compound  space group  system  functional  remark  result
Mn2TiSe4  P1  I substituting for Se (next to 3 Mn and 1 Ti), 1 in 20  PBEsol  -  average DOS within approximately ±0.4 eV of the Fermi level 0.640 states/eV per atom; spin polarisation near the Fermi level -16.93 %; total spin moment ms of the cell 31.72 μB; max. atomic spin moment ms 3.656 μB
Z phase (TaCrN)  -  -  r²SCAN  -  average DOS within approximately ±0.4 eV of the Fermi level 0.343 states/eV per atom; isotropic shear modulus μ (Hill approximation) 192.7 GPa; modulus of elasticity (Hill average) 481.3 GPa; elastic modulus C11 633.8 GPa; elastic modulus C12 252.5 GPa; elastic modulus C13 152.8 GPa
Y3Pt2Zn9  C2/m  neutral Y vacancy (next to 2 Pt and 14 Zn), 28-atom cell  SOGGA11  -  average DOS within approximately ±0.4 eV of the Fermi level 0.464 states/eV per atom
manganese ditelluride  P-3m1  titanium replacing manganese (TiMn), 1/9 substitution  rVV10  -  average DOS within approximately ±0.4 eV of the Fermi level 0.652 states/eV per atom; spin polarisation near the Fermi level 4.47 %; total spin moment ms of the cell 24.51 μB; max. atomic spin moment ms 3.276 μB
alpha′-Ag3In  -  yttrium replacing silver (YAg), 1/24 substitution  PBEsol  -  average DOS within approximately ±0.4 eV of the Fermi level 0.326 states/eV per atom
WMoP2Sb2  Cm  -  r²SCAN  -  average DOS within approximately ±0.4 eV of the Fermi level 0.240 states/eV per atom
Ba2Mg4Sn3Ge  P-4m2  neutral tin vacancy (VSn) (4-fold site), 30-atom host supercell  SOGGA  -  average DOS within approximately ±0.4 eV of the Fermi level 0.300 states/eV per atom
Au4GeSb3  Pm-3m  neutral germanium antisite on the gold site (GeAu) (next to 6 Sb), 32-atom host supercell  LAK  doubtful  average DOS within approximately ±0.4 eV of the Fermi level 0.454 states/eV per atom
In8N5P3  Pm  Ga substituting for In (site 5 of 8), 1 in 16  PBEsol  -  average DOS within approximately ±0.4 eV of the Fermi level 0.088 states/eV per atom
Sr2Cu3O5  Cmmm  Br substituting for O (site 1 of 3), 10% Br  HISS  -  average DOS within approximately ±0.4 eV of the Fermi level 0.088 states/eV per atom
HfAuCu4  F-43m  scandium replacing hafnium (ScHf), 1/4 substitution  AM05  -  average DOS within approximately ±0.4 eV of the Fermi level 0.447 states/eV per atom
La3Rh9B2Sb  P-3m1  Cl substituting for B, 1 in 4  HSE06  -  average DOS within approximately ±0.4 eV of the Fermi level 0.398 states/eV per atom
ScTi2InC  P4/mmm  -  r²SCAN+SOC  -  average DOS within approximately ±0.4 eV of the Fermi level 0.651 states/eV per atom
RuCo2PtAl4  R-3m  neutral Co vacancy, 32-atom cell  r²SCAN  -  average DOS within approximately ±0.4 eV of the Fermi level 0.343 states/eV per atom
Pt5NiCu6  Immm  neutral copper vacancy (VCu) (next to 4 Cu, 1 Ni and 7 Pt), 36-atom host supercell  r²SCAN  -  average DOS within approximately ±0.4 eV of the Fermi level 0.858 states/eV per atom; spin polarisation near the Fermi level -19.59 %; total spin moment ms of the cell 3.675 μB; max. atomic spin moment ms 0.996 μB
MoRh2Al  P4/mmm  neutral oxygen at an interstitial site (O_i), 32-atom host supercell  HSE06  -  average DOS within approximately ±0.4 eV of the Fermi level 0.272 states/eV per atom
Mg4Ag4BiSb3  I4mm  -  WC  -  average DOS within approximately ±0.4 eV of the Fermi level 0.189 states/eV per atom
Ca4Pd2N  I4/mmm  fluorine replacing nitrogen (FN), 1/5 substitution  r²SCAN+rVV10  -  average DOS within approximately ±0.4 eV of the Fermi level 0.443 states/eV per atom
V6MoAl  Pm-3  neutral molybdenum vacancy (Vac_Mo), 32-atom host supercell  optB86b-vdW  -  average DOS within approximately ±0.4 eV of the Fermi level 1.223 states/eV per atom
HfZr3CN3  P4mm  neutral carbon vacancy (VC), 32-atom host supercell  HSE06  -  average DOS within approximately ±0.4 eV of the Fermi level 0.260 states/eV per atom
InCrO2  R-3m  magnesium replacing chromium (MgCr), 1/7 substitution  PBEsol  doubtful: the moment doesn't fit the electron count, so bands are partly filled on this k-mesh  average DOS within approximately ±0.4 eV of the Fermi level 0.365 states/eV per atom; spin polarisation near the Fermi level 80.29 %; total spin moment ms of the cell 16.87 μB; max. atomic spin moment ms 2.379 μB
Ag2Sb2Se5S  Cm  -  AM05  -  average DOS within approximately ±0.4 eV of the Fermi level 0.447 states/eV per atom; mixing energy relative to AgSbSe3 and AgSbS3 in the C2/m structure 5.724 meV per atom
TaNiGe  P-62m  neutral Ni-on-Ta antisite, 27-atom cell  LDA  -  average DOS within approximately ±0.4 eV of the Fermi level 0.680 states/eV per atom
Mg2Y3Sc  P4/mmm  -  PBEsol  -  average DOS within approximately ±0.4 eV of the Fermi level 1.318 states/eV per atom